At the optB88-vdW level, SrScPt2Zn (I-4m2, no. 119) shows a density of states within about 0.4 eV of the Fermi energy of 0.537 states/eV per atom.
At the PBEsol level, Ta4Cr7Mo (C2221) (middle pair) shows a density of states within about 0.4 eV of the Fermi energy of 1.052 states/eV per atom and a pair binding energy (negative = bound) of -0.052 eV.
At the r2SCAN level, a Si dopant on a C site in Y6C2PS3 (C2/m, no. 12) (on 1 of 6 sublattice sites) shows a density of states within about 0.4 eV of the Fermi energy of 0.166 states/eV per atom.
At the PBEsol level, a neutral Cu antisite on the Al site (next to 6 Al, 3 Co and 3 Cu) in CoCuAl4 (P3m1, no. 156) (24-atom host supercell) shows a density of states within about 0.4 eV of the Fermi energy of 0.490 states/eV per atom, a near-EF spin polarization of -16.22 % and a max. atomic spin moment ms of 0.751 μB.
At the r2SCAN level, a neutral Pd vacancy in Zr3Pd2In (P4/mmm, no. 123) (24-atom host supercell) shows a density of states within about 0.4 eV of the Fermi energy of 0.891 states/eV per atom.
At the TM level, a neutral Zn vacancy (next to 8 Sc and 6 Zn) in Sc4Zn3Si (R-3m, no. 166) (32-atom host supercell) shows a density of states within about 0.4 eV of the Fermi energy of 0.752 states/eV per atom.
According to HSE03, a Mg dopant on a Zn site in NiZnAs (F-43m, no. 216) (on 1 of 8 sublattice sites) has a density of states within about 0.4 eV of the Fermi energy of 0.361 states/eV per atom.
At the PBEsol level, Mn substituting for Fe in Y2Fe2CSn2 (C2/m) (1 in 8) shows a density of states within about 0.4 eV of the Fermi energy of 0.633 states/eV per atom, a near-EF spin polarization of -1.32 %, a M_tot per cell of 0.347 μB and a max. atomic spin moment ms of 0.471 μB.